Computed values

S$_{4}$TiZr (space group P$\bar{6}$m2) by rev-vdW-DF2 (remark: doubtful: it includes the strain energy of another functional's geometry) → ΔH$_{f}$ -1.4 eV/atom
3C-CSi by LDA → ΔH$_{f}$ -0.3 eV/atom; vs experiment: formation enthalpy = -65.3 kJ/mol (β, cubic, 298 K)
CuZn4O5 (space group R3m) by MACE-MPA-0 (machine-learned potential) → ΔH$_{f}$ -1.4 eV/atom
YSc2InN4 (space group P2/m) by PET-OMat-S (machine-learned potential) → ΔH$_{f}$ -1.3 eV/atom
AuBiSn$_{2}$ (space group P$\bar{3}$m1) by PBE (remark: doubtful: it includes the strain energy of another functional's geometry) → ΔH$_{f}$ 0.0 eV/atom
B$_{4}$ScTa (space group Pmmm) by PBE → ΔH$_{f}$ -0.9 eV/atom
C$_{2}$MoSi (space group P3m1) by PBEsol → ΔH$_{f}$ 0.2 eV/atom
CoRh (space group Imma) by SevenNet-l3i5 (machine-learned potential) → ΔH$_{f}$ 0.1 eV/atom